r²SCAN with HSE06 band edges run on tetragonal PbTiO3 (P4mm), Pd on Pb's site (remark: such peaks were too low in GaN) finished: peak photon energy emitted if hole capture by the -2 charge state is radiative = 0.94 eV
r²SCAN with HSE06 band edges run on MgZn3Se4 (P-43m), Nb on Zn's site, an ordered alloy (remark: such peaks were too low in GaN) finished: Eem (radiative e⁻ capture, initial charge +2) = 1.63 eV
r²SCAN with HSE06 band edges run on ferroelectric lithium metaniobate, Se-for-O substitution (remark: such peaks were too low in GaN) finished: peak photon energy emitted if hole capture by the 0 charge state is radiative = 1.69 eV
r²SCAN with HSE06 band edges run on rhombohedral YOF (R-3m), Pt on Y's site (remark: such peaks were too low in GaN) finished: peak photon energy emitted if hole capture by the -3 charge state is radiative = 2.81 eV
r²SCAN+rVV10 with HSE06 band edges run on cristobalite-like germanium(IV) selenide (I4̄2d, tetragonal), W interstitial defect (remark: a lower state may be missing; such peaks were too low in GaN) finished: peak photon energy emitted if hole capture by the 0 charge state is radiative = 1.04 eV
r²SCAN with HSE06 band edges run on Al₃N₄Y (Cm, monoclinic), Ag-for-Al substitution, alloy with ordered site occupancy, 2a crystallographic site with 4 adjacent nitrogen atoms, 1.96 Å away on average (remark: such peaks were too low in GaN) finished: Eem (radiative e⁻ capture, initial charge -1) = 1.60 eV
r²SCAN with HSE06 band edges run on bixbyite lanthanum sesquioxide, Ta interstitial defect (remark: a lower state may be missing; an unsure finite-size correction; a charge may not be stable; such peaks were too low in GaN) finished: peak photon energy emitted if hole capture by the +4 charge state is radiative = 2.08 eV
r²SCAN with HSE06 band edges run on fluorite calcium difluoride, Se-for-F substitution (remark: such peaks were too low in GaN; this method missed its lab check on levels) finished: peak photon energy emitted if hole capture by the -1 charge state is radiative = 3.82 eV
r²SCAN with HSE06 band edges run on rhombohedral barium metatitanate (R3m, rhombohedral), Ru interstitial defect (remark: a lower state may be missing; a charge may not be stable; such peaks were too low in GaN) finished: peak photon energy emitted if hole capture by the +2 charge state is radiative = 1.21 eV
r²SCAN+rVV10 with HSE06 band edges run on cadmium(II) telluride, Pd-for-Cd substitution (remark: such peaks were too low in GaN) finished: peak photon energy emitted if hole capture by the -1 charge state is radiative = 0.72 eV
r²SCAN with HSE06 band edges run on InAl3P4 (P-43m), La on Al's site, an ordered alloy (remark: such peaks were too low in GaN) finished: Eem (radiative e⁻ capture, initial charge +1) = 1.89 eV
r²SCAN+rVV10 with HSE06 band edges run on Al₄AsSb₃ (P4̄3m, cubic), Ta interstitial defect, ordered phase of the alloy (remark: a lower state may be missing; such peaks were too low in GaN) finished: peak photon energy emitted if hole capture by the +1 charge state is radiative = 0.73 eV
r²SCAN+rVV10 with HSE06 band edges run on MgSe₂Zn (P4̄m2, tetragonal), Zr-for-Zn substitution, ordered phase of the alloy (remark: such peaks were too low in GaN) finished: peak photon energy emitted if hole capture by the +1 charge state is radiative = 1.21 eV
r²SCAN with HSE06 band edges run on InAlP2 (P-4m2), Ni on Al's site (remark: such peaks were too low in GaN; this method missed its lab check on levels) finished: Eem (radiative e⁻ capture, initial charge 0) = 1.33 eV